Calculated properties

Crystal & System & Theory & Remark & Result \\
\hline
4H-carborundum & $\mathrm{Li_{C}}$, 4H, C k site, +1 charge state, off-center Li, resembling a vacancy–interstitial pair, free-carrier scattering neglected, defect concentration 1×10²⁰ cm⁻³ & PBEsol (partly with r²SCAN force constants) + T-matrix and Boltzmann transport & the same calculation in r2SCAN missed its lab check on dopants that give free carriers; from a small supercell, whose images affect the defect strongly; sensitive to a small gap between the defect's levels & average phonon-defect scattering rate at 2 THz due to the mass difference only 0.0026 ns⁻¹; average phonon-defect scattering rate at 3 THz due to the mass difference only 0.013 ns⁻¹; average phonon-defect scattering rate at 4 THz due to the mass difference only 0.042 ns⁻¹; average phonon-defect scattering rate at 6 THz due to the mass difference only 0.23 ns⁻¹; average phonon-defect scattering rate at 8 THz due to the mass difference only 0.92 ns⁻¹; average phonon-defect scattering rate at 12 THz due to the mass difference only 1.3 ns⁻¹ \\
elementary step Zn(C$_{2}$H$_{5}$)$_{2}$* → Zn(C$_{2}$H$_{5}$)* + C$_{2}$H$_{5}$* on Rh(111) in the presence of 5.0 preadsorbed C$_{2}$H$_{5}$ per nm² & A = 1.01 nm² & rev-vdW-DF2 & this method missed its lab check on clean surfaces' barriers; the saddle has no imaginary mode on a rigid slab; getting through the layer probably has a higher barrier; the saddle is mainly another motion than the bond's breaking & transition-state energy relative to the gas-phase reactant -0.39 eV \\
clean (001) face of HfO$_{2}$ in the monoclinic phase & surface O atom (bonded to 2 Hf, and to Si of the adsorbate; level with the adsorbate-free surface's top heavy atom) beside intact adsorbed SiH4, areal coverage of 0.95 per square nanometer & PBEsol ΔSCF on r²SCAN+rVV10 geometries & its lab check passed, but had no case like this; the surface is metastable, as it has a lower form; at best metastable, as a reacted form is lower; a bond of the surface opens & O 1s core-level binding energy (CLBE, from the surface's pre-adsorption vacuum level, aligned to one measured peak) 536.90 eV; O 1s core-level shift with respect to the substrate line 0.71 eV \\
amorphous indium-gallium oxide (1:1 In:Ga) & Ga atom (bonded to 6 O; 3.08 Å from the defect) at interstitial H (charge -1; as a hydroxyl; nearest metals Ga at 2.5 Å, In at 2.5 Å, In at 2.7 Å, In at 2.7 Å and In at 2.8 Å) & DFT (r2SCAN) & not checked against measurements; a learned potential made the glass; it may ionize in a larger cell; metals trap two of the electrons, and in HSE06 such forms are almost never as stable as charge +1; includes a lasting rearrangement of the glass; without the cell's charged background, about 0.2 eV higher per unit of positive charge; with the core hole its sign may differ & initial-state ΔBE(Ga 1s) vs. the Ga mean in the defect-free film -0.12 eV; initial-state Ga 1s core-level shift (CLS) from the same atom's binding energy in the pristine structure 0.34 eV \\
interstitial H near the interface of orthorhombic HfO2(100) on amorphous Al2O3 & 0.2 Å into the amorphous Al2O3 from interface 1, bonded to 1 O at charge +1, bonded to 2 Al at charge -1, Fermi level at the VBM of orthorhombic HfO2, against H2 molecules & DFT (r2SCAN) & one site in one model; the H stays a proton, with its electrons on the stack's own atoms; not checked against measurements & formation energy, charge state 0 2.32 eV \\
bare Ge(100), with buckled dimers (p(2×2)) & band of the Mo-O stretch of O bonded to Mo (one mode per cell) at the reacting site before the step MoO2Cl* → MoO2* + Cl* (earlier: MoO2Cl2 dissociates at its bond to Cl), 1.3 nm² cell & DFT (PBEsol) & not checked against measurements & surface-normal component of the infrared intensity per cell 0.7 km/mol \\
non-crystalline InGaZnO$_{4}$ with OH, rearranged, then with added HCl at an areal density of 1.7 nm⁻² & recoil ejection of GaCl from the surface, individual trajectory after a 9.045 eV surface-normal kick toward the vacuum on GaCl as a whole, linked to the slab by 3 Ga–O bonds, its Ga located 1.71 Å below the uppermost atom, 1.16 nm² cell at 0 K & r²SCAN molecular dynamics & may be off, as the trajectory didn't conserve energy well; a learned potential made the glass & potential energy gain after 13.3 fs 1.11 eV; potential energy gain after 26.8 fs 2.68 eV; potential energy gain after 44.8 fs 4.17 eV; potential energy gain after 68.8 fs 5.31 eV; potential energy gain after 100.3 fs 5.85 eV; potential energy gain after 139.3 fs 6.44 eV \\
reaction of SiF$_{3}$CH$_{3}$ with HF to form SiF$_{4}$ and CH$_{4}$ in the gas phase & - & ωB97X-D3(BJ) & - & entropy of reaction at 298 K and 1 bar -18.3 J/(mol K); ΣZPE(products) − ΣZPE(reactants) 4.4 kJ mol⁻¹ \\
diffusion of the pair of substitutional Si and a vacancy on Al sites in bulk L12 Al3Sc & - & DFT (PBEsol) & not checked against measurements & E$_{m}$ 1.06 eV \\
α-AlF3(01-12) at its fivefold site & ligand transfer F* + HCl → Cl* + HF, which hands Cl to a top Al atom (originally bonded to 5 F), 1.92 nm² cell & RPBE//r²SCAN+rVV10 & r2SCAN+rVV10 missed its lab check on barriers; no saddle was found; the ligand ends on another atom & activation energy E$_{a}$, referenced to the adsorbed state 0.78 eV \\
gaseous Ni(NH2)2 & name: diamidonickel & binary-encounter-Bethe (BEB) theory on G0W0 levels//ωB97X-D3(BJ) & not checked against measurements & total electron ionization cross section at 10 eV 0.221 Å²; total electron ionization cross section at 12 eV 0.796 Å²; total electron ionization cross section at 15 eV 1.90 Å²; total electron ionization cross section at 20 eV 3.84 Å²; total electron ionization cross section at 30 eV 6.51 Å²; total electron ionization cross section at 50 eV 8.93 Å² \\
trigonal yttrium oxide fluoride & $\mathrm{Cd_{Y}}$ & DFT (r2SCAN) & - & Bader charge of the Cd atom in charge state +1 1.43 e; Bader charge of the Cd atom in charge state 0 1.42 e; Bader charge of the Cd atom in charge state -1 1.38 e; Bader charge of the Cd atom in charge state -3 0.18 e; Bader charge of the Cd atom in charge state -4 -0.09 e \\